Formula, Case, Functional, Remark, Domain wall energy [mJ/m²], "E_b for whole-wall migration by one step, oxygen staying within its cation tetrahedron [mJ/m²]"
(010) 180° domain wall in orthorhombic Pca21 ZrO2, "ε_biaxial = +2% in the plane perpendicular to the polar axis, tetragonal pattern preserved, polar layers in register", LDA on r²SCAN+rVV10 geometries, not checked against measurements, 298.5, 19.5